According to r2SCAN+rVV10, ZB indium arsenide has a zone-centre transverse optical phonon frequency of 214 cm-1. In the lab, it shows a zone-centre TO phonon of 27 meV (zincblende).
At the PBE+D3 level, europium(III) tungstate (C2/c, #15) (remark: D3 may have made this false) shows a calculated band gap Eg of 0.0 eV.